DFT results

HfLi<sub>2</sub>N<sub>2</sub> [P-3m1] / r2SCANh / calculated bandgap: 2.94 eV
CaCdSe<sub>2</sub> [P-4m2] / HSE / calculated bandgap: 2.57 eV